Simulation summary

F5InMn (#55) by r²SCAN+U → density 4.21 g/cm³, energy above competing phases 95 meV/atom
Al2Cs3H9 (#194) by r²SCANh → formation energy -0.34 eV per atom
AgLaMgSe3 (#160) by r²SCAN+rVV10 → density 5.09 g/cm³, energy above competing phases 72 meV/atom, cohesive energy 4.33 eV/atom
CrLiSe4V (#74) by r²SCAN+rVV10 → formation energy -0.94 eV per atom
CaB2O4 (P21/c), (012) surface by r²SCAN (remark: perhaps lowered by a distortion) → surface energy 0.97 J/m²
As2AuHgNaSr (#11) by r²SCAN+rVV10 → density 7.66 g/cm³, energy above competing phases 20 meV/atom, cohesive energy 2.97 eV/atom, states at Fermi level 0.03 per eV per atom
wolframite-type O4ScTa (#13) by r²SCAN → density 6.89 g/cm³, cohesive energy 7.37 eV/atom
O5TiTl2 (#62) by r²SCANh → computed band gap 1.74 eV
CoS6Sc2Sr (#62) by r²SCAN → density 3.48 g/cm³, energy above competing phases 193 meV/atom, cohesive energy 4.79 eV/atom, states at Fermi level 0.30 per eV per atom
half-Heusler FeTeTi by the RPA on formation and cohesion (on r²SCAN's orbitals) → cohesive energy by the RPA 4.19 eV per atom
Na2O6TcW (#14) by HSE → computed band gap 1.12 eV
Al2As4BeGe2 (#14) by r²SCAN+rVV10 → formation energy -0.34 eV per atom
Mn3N4 (#164) by HSE → computed band gap 0.00 eV
In3ScSe6 (#141) by r²SCAN+rVV10 → density 5.36 g/cm³, energy above competing phases 24 meV/atom, cohesive energy 3.81 eV/atom
Co2CrNb (#63), treated as non-magnetic by r²SCAN → density 8.90 g/cm³, cohesive energy 4.60 eV/atom, states at Fermi level 1.375 per eV per atom
GeHgMnO4 (#62) by r²SCAN+U+rVV10 → largest atomic moment 4.19 μB, magnetisation 0.00 T, lead of parallel spins over the best other order -8.8 meV per magnetic atom